First-principles data

With r²SCAN, we obtain for Sr2B2O5 [No. 71] a hole effective mass mh* harmonically averaged over directions of 1.712 mₑ.
With mBEEF, we obtain for CsRbCa2Bi2 [P4mm] (remark: doubtful) a hole effective mass mh* harmonically averaged over directions of 2.371 mₑ.
Calculations on ordered KInS1.5Te0.5 [No. 5] with AM05 yield a hole effective mass mh* harmonically averaged over directions of 0.800 mₑ.
With rev-vdW-DF2, we obtain for the tungsten chloride WCl6 [No. 148] (P = 4.5 GPa) a hole effective mass mh* harmonically averaged over directions of 0.624 mₑ.
Calculations on CAl4Cl6O [No. 160] (P = 1 GPa) with r2SCAN+D3(BJ)-ATM (remark: doubtful) yield a hole effective mass mh* harmonically averaged over directions of 1.540 mₑ.
Calculations on AgCNSe [Pnnm] (+2.4% biaxial strain in the (010) plane) with PBEsol yield a hole effective mass mh* harmonically averaged over directions of 0.585 mₑ, an energy difference ΔE with respect to the unstrained lattice of 2.135 meV/atom and an avg. in-plane stress (+ = tension) of 0.712 GPa.
With r²SCAN, we obtain for Al5BNP3As2 [Pm] a hole effective mass mh* harmonically averaged over directions of 0.390 mₑ, a G_Hill of 57.84 GPa, an isotropic Young's modulus in the Voigt–Reuss–Hill (VRH) scheme of 144.9 GPa, a polycrystalline Poisson's ratio ν (Hill average) of 0.253 and a longitudinal acoustic velocity (polycrystalline average) of 7.452 km/s.
Calculations on C18H4Cl4As4S4 [P-1] with HLE16 (remark: doubtful) yield a hole effective mass mh* harmonically averaged over directions of 2.819 mₑ.
With vdW-DF3-opt1, we obtain for the potassium aluminum selenide KAlSe2 [No. 122] a hole effective mass mh* harmonically averaged over directions of 0.628 mₑ.
Calculations on the magnesium zirconium tin nitride Mg2ZrSnN4 [No. 10] with r²SCAN yield a hole effective mass mh* harmonically averaged over directions of 0.768 mₑ.
Calculations on the cesium barium lead telluride Cs2BaPb2Te4 [No. 12] with r²SCAN yield a hole effective mass mh* harmonically averaged over directions of 1.139 mₑ.
With LDA, we obtain for the cadmium selenide CdSe [No. 166] a hole effective mass mh* harmonically averaged over directions of 0.571 mₑ. As measured, CdSe (P63mc) has a hole mass of 0.6 m_e.